Calculated properties

orthorhombic GeO₂Pb in Pnma, No. 62
functional: DFT-LDA
remark: doubtful: it includes the strain energy of another functional's geometry
formation energy: -1.35 eV per atom

rhombohedral AlCTaW in R3m, No. 160
functional: MACE-MPA-0 (machine-learned potential)
formation energy: -0.23 eV per atom

monoclinic Mn-Fe-Pt-Ni compound MnFe₄Pt₂Ni₃ in Pm, No. 6
functional: DFT (r2SCAN)
remark: doubtful: it includes the strain energy of another functional's geometry
formation energy: -0.21 eV per atom

NiPd in P4mm
functional: MACE-MPA-0 (machine-learned potential)
formation energy: 0.02 eV per atom

tetragonal InLiO (indium lithium oxide) in P4̄2m, No. 111
functional: DFT (PBE)
remark: doubtful: it includes the strain energy of another functional's geometry
formation energy: -0.92 eV per atom

tetragonal Fe-Co-Ni compound Fe₂CoNi in P4/mmm, No. 123
functional: rSCAN
formation energy: -0.09 eV per atom

TiVSi4 in F222
functional: PW91
formation energy: -0.48 eV per atom

SSeW, ultrathin sheet
functional: DFT-LDA
formation energy: -0.51 eV per atom

NbW2Mo in Pm
functional: PET-MAD-S 1.6 (machine-learned potential)
formation energy: -0.04 eV per atom

orthorhombic GaIn₃PSb₃ in Pmm2, No. 25
functional: DFT-LDA
remark: doubtful: it includes the strain energy of another functional's geometry
formation energy: -0.09 eV per atom

TaV3Si3Ge in Pm
functional: DFT (PBEsol)
remark: doubtful: the cells may differ in a second way, such as a distortion that only some of them made, so their differences needn't come from the stated change
formation energy: -0.33 eV per atom

tetragonal PbAu₂Se₄ (lead gold selenide) in I4₁/a, No. 88
functional: revTPSS
remark: doubtful: it includes the strain energy of another functional's geometry
formation energy: -0.14 eV per atom